First-principles data

CsInW2O8 (P-3m1), -3% biaxial strain in the (10-10) plane | r²SCAN | energy relative to the unstrained structure: 6.135 meV atom⁻¹ | average in-plane stress (σ_xx + σ_yy)/2 (tensile > 0): -1.666 GPa
CSi7 (Pmm2) | HSE06 | calculated VBM–CBM gap: 0.2 eV
Bi4Te4I3Cl (Cm) | PET-OMat-S+D3(BJ) (machine-learned potential) | bulk modulus K: 21 GPa
Sc2In2S (R-3m), -1.5% uniaxial strain along [11-20], other dimensions held | r²SCAN (remark: without LO-TO splitting) | highest optical phonon frequency at Γ: 367 cm-1
NbNiCuIn (F-43m) | BLYP | minimum optical phonon frequency ω_min at the Γ point (imaginary modes negative): 124.2 cm-1
YZrIr2Al (I-4m2), +1.2% uniaxial strain along [001] | PBEsol | density of electronic states g(E) within roughly 0.2 eV on either side of the Fermi level: 0.718 states/eV per atom | energy relative to the unstrained structure: 1.338 meV atom⁻¹ | stress along the uniaxial loading direction (positive for tension): 1.708 GPa
Cu2HfP2 (P-3m1) | HSE06 | cell volume per atom: 15 A^3/atom
YIn6GaN8 (P3m1) | r²SCAN | cell volume per atom: 15 A^3/atom
SiC2N4 (Pn-3m), at 3 GPa | LDA | calculated VBM–CBM gap: 4.3 eV
CsOsF6 (R-3m) | PBEsol+U (remark: doubtful) | reciprocal of the direction-averaged inverse hole effective mass: 8.862 m0
Pt2Cu5Ni (I4/mmm), -2% biaxial strain in the (100) plane | HSEsol (remark: doubtful: the average over energy may be far from the value at the Fermi level itself, and can even change the other way) | density of electronic states g(E) within roughly 0.2 eV on either side of the Fermi level: 0.345 states/eV per atom
CaHf2Pt3 (P4/mmm) | SCAN | density of electronic states g(E) within roughly 0.2 eV on either side of the Fermi level: 0.532 states/eV per atom
In2Ga2AlAs5 (I-4m2) | r²SCAN | cell volume per atom: 25 A^3/atom
Rb2Na2HgAs2 (R-3m) | PBEsol+SOC | elastic Debye temperature θ_D: 100.3 K
ZnAl2O4 spinel, -0.75% uniaxial strain along [111] | HSE06 | calculated VBM–CBM gap: 6.0 eV
HgGa4P4Se (R3m) | r²SCAN | minimum optical phonon frequency ω_min at the Γ point (imaginary modes negative): 23.44 cm-1 | in-plane (⊥ c) lattice thermal conductivity at 300 K: 6.104 W/m·K
Hf3ZrN2 (Amm2) | HSE06 | density of electronic states g(E) within roughly 0.2 eV on either side of the Fermi level: 0.347 states/eV per atom
Ag5ScF8 (C2/m) | r²SCAN | formation energy per atom: -2.0 eV atom⁻¹
GaBrI2 (P-1), at 2 GPa | r2SCAN+D3(BJ) (remark: without LO-TO splitting) | highest optical phonon frequency at Γ: 300 cm-1
PdNiF6 (R-3), +1.5% shear strain between [0001] and [11-20] | HSE06 (remark: doubtful: the k-points may have missed a band edge, or a crossing of bands) | calculated VBM–CBM gap: 3.6 eV
HfNbMo2 (Pm) | HSE06 (remark: doubtful: it includes the strain energy of another functional's geometry) | formation energy per atom: 0.1 eV atom⁻¹
MgHg6Te7 (R3m) | LDA | cell volume per atom: 33 A^3/atom
SnSi6C (P3m1) | r²SCAN | minimum optical phonon frequency ω_min at the Γ point (imaginary modes negative): 54.05 cm-1
thortveitite-type Sc2Ge2O7 | PBEsol | Γ-point frequency of the computational cell's topmost phonon branch: 993.0 cm-1
Zn4As2IBr (I-4), -0.8% biaxial strain in the (100) plane | PBEsol (remark: without LO-TO splitting) | highest optical phonon frequency at Γ: 295 cm-1
ZrV2C2 (R-3m) | LDA | cell volume per atom: 11 A^3/atom
Rb2LiYI6 (Fm-3m) | SevenNet-0 (machine-learned potential) | formation energy per atom: -1.5 eV atom⁻¹
CuWSe4 (P2/c) | r²SCAN | cell volume per atom: 21 A^3/atom
Ca2Mg2Au4AlGa (C222) | HSE06 | cell volume per atom: 21 A^3/atom
CdAs2 (I4122) | optPBE-vdW | minimum optical phonon frequency ω_min at the Γ point (imaginary modes negative): 39.75 cm-1
RuIr7 (Fm-3m) | BEEF-vdW (remark: without LO-TO splitting) | highest optical phonon frequency at Γ: 196 cm-1
Sr2HgO2Cl2 (C2/m), -1% biaxial strain in the (001) plane | PBEsol | minimum optical phonon frequency ω_min at the Γ point (imaginary modes negative): 36.06 cm-1 | relative permittivity ε_r (electronic contribution, averaged over directions): 3.650 | long-wavelength index of refraction (isotropic average): 1.911